hexagonal MoSeTe (space group P6₃mc) ((0001) biaxial strain, ε = -1.6%) was studied in PBE+D3(BJ), where its lowest zone-center optical phonon frequency (negative if imaginary) equals 32.32 cm^-1.